Q: What does r²SCAN give for interstitial Al in ZnBeGe2N4 [I-4]?
A: The change of the cell's net moment with one Al atom added is 0.00 μB.

Q: What does r²SCAN give for an Al_i center in β-Si3N4?
A: The change of the cell's net moment with one Al atom added is 1 μB.

Task: estimate the r²SCAN result for an Al_i center in orthorhombic Ti3Se [Cmcm, #63].
Answer: change of the cell's net moment with one Al atom added 0.00 μB

Task: estimate the r²SCAN result for an Al_i center in hexagonal NiCu15 [P-6m2, #187].
Answer: change of the cell's net moment with one Al atom added 0.00 μB

Q: What does r²SCAN give for an Al_i center in hexagonal Sc5Si3 [P63/mcm, #193]?
A: The change of the cell's net moment with one Al atom added is 0.00 μB.